DFT results

| formula | symmetry | case | experimental value | functional | calculated band gap [eV] |
|---|---|---|---|---|---|
| SnCdO2 | P4/nmm | - | - | LDA | 0.85 |
| Nb | Im-3m | at 4 GPa | Nb (Im-3m) at ambient pressure: band gap 0 eV (a metal, no gap) | PBE | 0.00 |
| ScGa2BP4 | Pm | - | - | PBEsol | 0.53 |
| AlBN2 | P3m1 | under biaxial strain of +4.5% in the (0001) plane, other dimensions fixed | - | PBE | 3.99 |
| Ga3P2As | P3m1 | - | - | GW (G0W0 from PBE) | 1.78 |
| In4AlP2Sb3 | Imm2 | ε_biax = +1% in the (001) plane | - | PBE0 | 1.18 |
| NaLiMn2O4 | P2 | -3% uniaxial strain along [001] | - | PBEsol | 1.16 |
| Pb2TiTaO6 | P4/mmm | under uniaxial strain of +1% in the [100] direction | - | HSE06 | 0.00 |
| Al6Sb5As | Pm | - | - | rSCAN | 1.05 |
| ZrV2 | Fd-3m | cell parameters taken from ZrMn2 | - | PBEsol | 0.00 |
| Ga4P3Sb | Amm2 | - | - | HSE06 | 0.87 |
| ordered InSe0.75S0.25 | R3m | at a pressure of 2 GPa | - | HSE06 | 0.88 |